First-principles data

Q: What does DFT (r2SCAN) give for the (010) surface of Al3Ca2Si4 (space group Cmc2_1) (terminated by 2 Si over Al)?
A: The work function is 4.1 eV.

Task: estimate the r2SCAN+rVV10 result for the (20-1) surface of CuHgInTe3 (space group Cm) (ending in Te over Cu).
Answer: work function 4.3 eV

Q: What does DFT (r2SCAN) give for the (001) surface of MnNbVSe4 (space group Cm) (ending in V over Se)?
A: The work function is 3.6 eV.

Q: What does DFT (r2SCAN) give for the (001) surface of Mg7CuO8 (space group P4/mmm) (terminated by CuMgO2 over Mg2O2)?
A: The work function is 4.6 eV.

Task: estimate the DFT (r2SCAN) result for the (110) surface of Nb4Fe2N (space group Fd-3m) (ending in Fe over 2 Nb).
Answer: work function 3.9 eV

Task: estimate the DFT (r2SCAN) result for the (100) surface of Al6AuCuLa2 (space group P4mm) (terminated by LaCuAl3 over LaAuAl3).
Answer: work function 4.0 eV

Q: What does DFT (r2SCAN) give for the (10-11) surface of Ru7W (space group P-6m2) (terminated by 2 Ru over 2 Ru and 2 Ru)?
A: The work function is 4.6 eV.

Q: What does DFT (r2SCAN) give for the (100) surface of CaY2Cu3 (space group P4/mmm) (ending in half a plane of Cu over CaY2)?
A: The work function is 3.5 eV.